DFT-r2SCAN predicts that N substituting for O (next to 3 Mg and 1 Zn) in MgZnO2 (P3m1) (1 in 18) has a cell parameter a of 3.283 angstrom, a unit-cell parameter c of 5.082 angstrom, an average distance from the dopant site to its 4 nearest neighbors of 2.016 angstrom and a relative change in volume per atom of 0.459 %.